Computed values

Q: What does r2SCAN+rVV10 give for the reaction RuO4 → RuO4(H)* (in which the surface's Si-H bond parts, with what it took from the surface in brackets) on β-Si3N4(0001) functionalized with Si-H (6.0 nm⁻²) and NH (6.0 nm⁻²) (1.50 nm² cell) (remark: this method missed its lab check on barriers; an electron probably moves on adsorption; the path was followed in a higher electronic state)?
A: The activation barrier (from the adsorbed state) is 0.48 eV.

Q: What does HSE06-D3(BJ)//r2SCAN+rVV10 with a ωB97M-V cluster correction give for the reaction CH3* + H* → CH4(g) (recombinative desorption) at two bonded surface atoms (Si-CH3 and Si-H) on otherwise H-saturated Si(110) (1.25 nm² cell) (remark: r2SCAN+rVV10 missed its lab check on barriers)?
A: The activation barrier (from the start of the path) is 3.26 eV and the reverse barrier (from the adsorbed products) is 1.40 eV.

Task: estimate the rev-vdW-DF2//r2SCAN+rVV10 result for the reaction O-H* + O-MoO2Cl* → (O)2MoO2* + HCl (later ligand exchange; following O-H* + MoO2Cl2 → O-MoO2Cl* + HCl; the grafted Mo is bonded to two O and one OH of the surface) on hydroxylated m-HfO2(001) (7.6 bridging OH nm⁻²) (1.06 nm² cell) (remark: r2SCAN+rVV10 missed its lab check on barriers; a lower path may exist; the products lie above the transition state; the saddle covers only part of the step).
Answer: activation barrier 0.57 eV and overall barrier (largest rise from any state to a later one, desorption included) 1.57 eV

Task: estimate the optB88-vdW//r2SCAN+rVV10 result for the reaction Si-H* + Ru(tmm)(CO)3 → Si-Ru(CO)3(tmm·H)* (Ru(tmm)(CO)3 = tricarbonyl(trimethylenemethane)ruthenium) on α-cristobalite SiO2(101) surface with 4.9 Si-H groups per nm² (1.63 nm² cell) (remark: r2SCAN+rVV10 missed its lab check on barriers).
Answer: activation barrier (from the adsorbed state) 2.57 eV and transition-state energy (relative to the separated reactants) 2.02 eV